r2SCAN meta-GGA predicts that Sc2HfZrO (space group No. 123) has a n(O 2p) per atom summed over filled states of 4.9 and a normalized first moment of the occupied O 2p projected density of states about EF of -6.27 eV.
r2SCAN+U predicts that Cs2InNpBr6 (space group No. 59) has a n(Np 5f) per atom summed over filled states of 4.2, an occupied Np 5f band centre relative to the VBM of -0.59 eV, a n(Br 4p) per atom summed over filled states of 5.5 and an occupied Br 4p band centre relative to the VBM of -2.72 eV.
r2SCAN+rVV10 gives BaAg2GeTeS3 (space group No. 1) a n(Ge 4p) per atom summed over filled states of 2.3, a n(Te 5s) per atom summed over filled states of 1.8, an occupied Te 5s band centre relative to the VBM of -11.50 eV, a n(Te 5p) per atom summed over filled states of 4.7, an occupied Te 5p band centre relative to the VBM of -2.97 eV and a n(S 3p) per atom summed over filled states of 4.9.
r2SCAN meta-GGA gives NdNi2Sb2 (space group No. 139) a n(Sb 5p) per atom summed over filled states of 3.6 and a normalized first moment of the occupied Sb 5p projected density of states about EF of -4.19 eV.